Calculated properties

[r²SCAN] Ti3GeO8 (C222), (011) face: E_surf = 1.0 J/m²
[r²SCAN+rVV10] NaRb2 (P63/mmc), (10-10) face, alternative termination: E_surf = 0.1 J/m²
[r²SCAN+rVV10] Be2GeTe4 (I-4), (114) face: E_surf = 0.6 J/m²
[r²SCAN+rVV10] defect chalcopyrite Al2CdS4 (I-4), (100) face: E_surf = 0.8 J/m²
[r²SCAN] In3Ni8MgN2 (P2/m), (11-1) face, spin-paired calculation: E_surf = 1.3 J/m²
[r²SCAN+rVV10] Ca2Cs7H11 (C2/m), (10-1) face: E_surf = 0.2 J/m²
[r²SCAN+rVV10] PtRhSbTe3 (P21), (10-2) surface: E_surf = 0.7 J/m²
[DFT-LDA] ZrNi4Sb2 (P42/mnm), (100) surface, no spin (remark: perhaps lowered by a distortion): E_surf = 1.4 J/m²
[r²SCAN] AlV2Ti2C3 MAX phase, (0001) face: E_surf = 2.4 J/m²
[r²SCAN] Ti2Sc3B4N3 (P63mc), (0001) face: E_surf = 3.0 J/m²
[r²SCAN] Hf22UMgO24N16 (Pm), (10-1) face: E_surf = 1.3 J/m²
[r²SCAN+U+rVV10] MoTa2O6 (P-31m), (0001) face (remark: may be polar): E_surf = 1.2 J/m²
[GGA-PBEsol] VTa3P4 (Pmm2), (013) face: E_surf = 2.6 J/m²
[r²SCAN] Ga2Os (Fddd), (311) face: E_surf = 1.8 J/m²
[r²SCAN] Zr3Sc7Cs3S15 (Cm), (010) face: E_surf = 0.7 J/m²
[r²SCAN] MnCuS2 (C2/m), (110) face: E_surf = 0.4 J/m²
[r²SCAN] Pb3Mg3Sc2 (P63/mcm), (0001) face: E_surf = 0.7 J/m²
[r²SCAN] V3FeN4 (P63/mmc), (0001) face: E_surf = 3.1 J/m²
[r²SCAN] Sc4La4PS10Cl (P1), (-121) face: E_surf = 0.7 J/m²
[r²SCAN] Al2BeSi2O8 (I41/acd), (100) face: E_surf = 1.7 J/m²
[r²SCAN] Ni3B (Pnma), (101) face, spin-paired calculation: E_surf = 2.5 J/m²
[r²SCAN] triclinic V2Sr2O7, (010) face: E_surf = 0.4 J/m²
[r²SCAN] PdCu2GeO4 (C2/m), (40-1) face: E_surf = 1.0 J/m²
[r²SCAN] Si2ON2 (Pbcn), (110) face: E_surf = 2.0 J/m²
[GGA-PBEsol] Ta2C (P-3m1), (10-10) face: E_surf = 3.1 J/m²
[r²SCAN] Ru4WSc3 (P4/mmm), (310) face: E_surf = 2.5 J/m²
[r²SCAN] NbCuBa2O6 (Fm-3m), (210) face (remark: may be polar): E_surf = 1.1 J/m²
[r²SCAN+rVV10] Cd2PmF7 (I4/m), (213) face: E_surf = 0.6 J/m²
[r²SCAN+D4] Nb4Ti2N3Cl5F (Pc), (001) face: E_surf = 0.1 J/m²
[r²SCAN] InAc3N (Pm-3m), (100) face: E_surf = 0.7 J/m²
[r²SCAN] Ir7Rh2Ni2W5 (Pm), (10-2) face, spin-paired calculation: E_surf = 3.2 J/m²
[r²SCAN] HfAgYSe4 (P4122), (110) face: E_surf = 0.5 J/m²